DFT results

[r2SCAN] FLi₃S (space group Pm3̄m): volume = 11.3 Å³/atom
[PBE] A-site-ordered perovskite calcium copper ruthenate: net magnetic moment = 0.21 μB/atom
[r2SCAN] CuF₆La (space group R3̄m): formation energy = -3.05 eV/atom
[r2SCAN] Ni₃Ti (space group I4/mmm): formation energy = -0.40 eV/atom; vs expt.: Ni3Ti (P63/mmc): formation enthalpy -138.8 kJ/mol (298 K)
[r2SCAN+rVV10] ITe₃Zr₂ (space group P6₃mc): calculated band gap = 0.00 eV
[r2SCAN+U] Mn9O10 (space group C2/m): density = 5.13 g/cm³, energy above competing phases = 45 meV/atom, states at Fermi level = 0.25 per eV per atom
[r2SCAN+U] Cs₂O₁₃Si₂U₃ (space group R3̄m): density = 6.00 g/cm³
[PBE] ReMn3 (space group Pm-3n): largest atomic moment = 1.81 μB, magnetisation = 0.00 T, size of the spin polarisation at Fermi level = 0.0 %, lead of parallel spins over the best other order = -18 meV per magnetic atom
[PBE] ordered Ge₀.₂₅Si₀.₇₅O₂ (space group P4̄): volume = 15.7 Å³/atom
[r2SCAN] CCuTi₂ (space group P6₃/mmc): calculated band gap = 0.00 eV
[r2SCAN+D3] C₄H₁₀O₃Se₃ (space group P1): density = 2.33 g/cm³
[r2SCAN+rVV10] TlS (space group Cmce): formation energy = -0.24 eV/atom; vs expt.: TlS (I4/mcm): formation enthalpy -52.72 kJ/mol, or -0.2732 eV/atom (298 K)
[HSEsol] ordered Mg₀.₇₅Zn₀.₂₅Se (space group I4̄2m): formation energy = -1.26 eV/atom
[r2SCAN] GdAsS (space group Pnma): volume = 21.4 Å³/atom
[r2SCAN] Ta3MoB2 (space group Amm2): net magnetic moment = 0.00 μB/atom
[r2SCAN] lead(II) hydroxide (space group Pna2₁): electronic permittivity by r2SCAN = 3.95
[r2SCAN+U] CoCrF6 (space group P21/c): density = 3.96 g/cm³, energy above competing phases = -1 meV/atom
[r2SCAN+rVV10] Ba2MnO4 (space group I4/mmm): volume = 14.4 Å³/atom
[r2SCAN] CaNi₂Si₂ (space group I4/mmm): density = 4.69 g/cm³, cohesive energy = 4.80 eV/atom, states at Fermi level = 0.54 per eV per atom
[r2SCAN+rVV10] F₆Na₂Th (space group P321): shear modulus = 30 GPa, Young's modulus = 79 GPa
[r2SCAN+rVV10] BeMgTe₄Zn₂ (space group Pmn2₁): formation energy = -0.62 eV/atom
[r2SCAN] RbCo2F7 (space group I41/amd): calculated least direct gap = 1.48 eV
[r2SCAN] Ra2CeO4 (space group I4/mmm): density = 7.81 g/cm³, energy above competing phases = -7 meV/atom, cohesive energy = 5.75 eV/atom
[r2SCAN+rVV10] ClGaTe (space group Pnnm): density = 4.49 g/cm³, energy above competing phases = -53 meV/atom, cohesive energy = 3.16 eV/atom; vs expt.: ClGaTe (phase not stated): density 4.17 g/cm³
[PBE] PtSnS (space group Pmn21): density = 9.30 g/cm³, cohesive energy = 4.47 eV/atom, states at Fermi level = 0.02 per eV per atom; vs expt.: PtSnS (orthorhombic): density 10.06 g/cm³ (X-ray density)
[HSE06] boron trioxide (space group C2/c): calculated least direct gap = 7.66 eV
[r2SCAN+rVV10] BBe₂Cl₂KO₃ (space group R32): volume = 16.2 Å³/atom
[HSE06] cubic perovskite SZO: calculated band gap = 4.89 eV
[HSEsol] rock-salt SnS (space group Fm-3m): density = 5.33 g/cm³; vs expt.: SnS (herzenbergite, Pnma): density 5.197 g/cm³ (calculated from X-ray cell)
[HSE06] sodium yttrium fluoride (space group I4₁/amd): calculated least direct gap = 9.23 eV, density = 3.94 g/cm³, energy above competing phases = -35 meV/atom; vs expt.: NaYF4 (β, fluorite structure, Fm-3m): density 3.87 g/cm³ (298 K)
[r2SCAN+rVV10] Cl₉K₃Th₂ (space group P6₃/mmc): density = 3.37 g/cm³, energy above competing phases = 155 meV/atom, cohesive energy = 4.17 eV/atom
[r2SCANh] B₂CaCdO₅ (space group P2₁/c): formation energy = -2.58 eV/atom